Simulation summary

crystal	symmetry	case	theory	work function [eV]
Ba3RuN3	P63/m, No. 176	(0001) surface, 8.2 Å slab	PBEsol	2.50